We ran WC on monoclinic La4Zn4AlIn3 (space group Pm) (remark: doubtful: it includes the strain energy of another functional's geometry) and found that its energy of mixing from LaZnAl and LaZnIn in the C2/m structure is 3.598 meV/atom.